1. Sr2CePaO6 (No. 14): r2SCAN magnetic moment 0.1 μB/atom